AgCu4Sn (F-43m, cubic) was studied in r²SCAN, where its Sn 5p electron count per atom (filled states) equals 3.2 and its barycentre of the filled part of the Sn 5p band referenced to the Fermi energy equals -3.80 eV.

C15 Fe2Ti was studied in r²SCAN, where its Ti 3d electron count per atom (filled states) equals 2.9, its barycentre of the filled part of the Ti 3d band referenced to the Fermi energy equals -2.09 eV, its Fe 3d electron count per atom (filled states) equals 6.8 and its barycentre of the filled part of the Fe 3d band referenced to the Fermi energy equals -2.71 eV.

Within r²SCAN, Ti4GeC2Bi (P-6m2) is found to have a Ti 3d electron count per atom (filled states) of 2.9, a barycentre of the filled part of the Ti 3d band referenced to the Fermi energy of -2.61 eV, a Ge 4s electron count per atom (filled states) of 1.5, a barycentre of the filled part of the Ge 4s band referenced to the Fermi energy of -8.61 eV, a Ge 4p electron count per atom (filled states) of 2.9 and a barycentre of the filled part of the Ge 4p band referenced to the Fermi energy of -2.92 eV.

LaO24Y15 (C2, monoclinic) was studied in r²SCAN, where its La 5d electron count per atom (filled states) equals 1.2, its VBM-referenced center of mass of the occupied La 5d partial DOS equals -1.90 eV, its La 4f electron count per atom (filled states) equals 0.2, its VBM-referenced center of mass of the occupied La 4f partial DOS equals -0.94 eV, its Y 4d electron count per atom (filled states) equals 1.2 and its VBM-referenced center of mass of the occupied Y 4d partial DOS equals -1.90 eV.

CFeO5 (P1, triclinic) was studied in r2SCAN+U+rVV10, where its Fe 3d electron count per atom (filled states) equals 5.7, its VBM-referenced center of mass of the occupied Fe 3d partial DOS equals -5.75 eV, its C 2p electron count per atom (filled states) equals 1.4, its VBM-referenced center of mass of the occupied C 2p partial DOS equals -6.41 eV, its O 2p electron count per atom (filled states) equals 4.5 and its VBM-referenced center of mass of the occupied O 2p partial DOS equals -4.01 eV.

Within r²SCAN, Ge3Si13 (P1, triclinic) is found to have a Ge 4s electron count per atom (filled states) of 1.3, a VBM-referenced center of mass of the occupied Ge 4s partial DOS of -9.29 eV, a Ge 4p electron count per atom (filled states) of 2.8, a VBM-referenced center of mass of the occupied Ge 4p partial DOS of -3.56 eV, a Si 3p electron count per atom (filled states) of 2.8 and a VBM-referenced center of mass of the occupied Si 3p partial DOS of -3.74 eV.

CaMg2Pd9 (P4/mmm, tetragonal) was studied in r²SCAN, where its Pd 4d electron count per atom (filled states) equals 9.5 and its barycentre of the filled part of the Pd 4d band referenced to the Fermi energy equals -2.46 eV.

Within r²SCAN, LiPSr (P6_3/mmc, hexagonal) is found to have a P 3p electron count per atom (filled states) of 5.0 and a VBM-referenced center of mass of the occupied P 3p partial DOS of -1.33 eV.

Co2CuLa4 (Cmcm, orthorhombic) was studied in r²SCAN, where its La 5d electron count per atom (filled states) equals 2.3, its barycentre of the filled part of the La 5d band referenced to the Fermi energy equals -1.74 eV, its La 4f electron count per atom (filled states) equals 0.2, its barycentre of the filled part of the La 4f band referenced to the Fermi energy equals -1.33 eV, its Co 3d electron count per atom (filled states) equals 8.0 and its barycentre of the filled part of the Co 3d band referenced to the Fermi energy equals -1.54 eV.

C14H18N4O4S2 (P-1, triclinic) was studied in r2SCAN+rVV10, where its N 2p electron count per atom (filled states) equals 3.3, its VBM-referenced center of mass of the occupied N 2p partial DOS equals -3.84 eV, its S 3p electron count per atom (filled states) equals 2.7 and its VBM-referenced center of mass of the occupied S 3p partial DOS equals -4.58 eV.

Within r²SCAN, AuCu5Zn4 (P4/mmm, tetragonal) is found to have a Cu 3d electron count per atom (filled states) of 9.8, a barycentre of the filled part of the Cu 3d band referenced to the Fermi energy of -3.27 eV, an Au 5d electron count per atom (filled states) of 9.8, a barycentre of the filled part of the Au 5d band referenced to the Fermi energy of -4.82 eV, a Zn 3d electron count per atom (filled states) of 10 and a barycentre of the filled part of the Zn 3d band referenced to the Fermi energy of -7.74 eV.

Within r2SCAN+U, KMnHP3O10 (P-1) is found to have a P 3p electron count per atom (filled states) of 1.1, a VBM-referenced center of mass of the occupied P 3p partial DOS of -6.28 eV, an O 2p electron count per atom (filled states) of 5.0 and a VBM-referenced center of mass of the occupied O 2p partial DOS of -3.74 eV.